With LDA, we obtain for GaBP₂ (R3m, No. 160) a computed band-gap energy of 0.29 eV.
With HSE06@PBE, we obtain for B₄SbAs₂P (P4̄2m, No. 111) a computed band-gap energy of 1.52 eV.
With optB88-vdW, we obtain for AlGa₂P₂As (P3m1, No. 156) (at 6 GPa) a computed band-gap energy of 1.47 eV.
With LDA+U, we obtain for ordered Sr₀.₅Ca₀.₅HfO₃ (P4/mmm, No. 123) a computed band-gap energy of 3.66 eV.
With HSE06, we obtain for MgZn3Se2Te2 (P3m1) (+2.4% biaxial strain in the (0001) plane) a computed band-gap energy of 1.68 eV.
Calculations on NbV (P2₁/m, No. 11) with PBEsol yield a computed band-gap energy of 0.00 eV.
With r2SCAN+D4, we obtain for ordered In₁.₅Ga₀.₅O₃ (R3, No. 146) a computed band-gap energy of 1.79 eV.
Calculations on ReSnSe₄ (P3̄m1, No. 164) (at 1 GPa) with rev-vdW-DF2 yield a computed band-gap energy of 0.00 eV.